crystal & space group & system & method & remark & IP [eV] \\
\hline
SnSSe & P63mc & sheet, 4 layers & HSE06@PBE & doubtful & 6.86 \\
monoclinic HfSSe & C2/m & two-dimensional (2D) nanosheet, number of layers: 2 & r2SCAN+D3(BJ) & - & 6.09 \\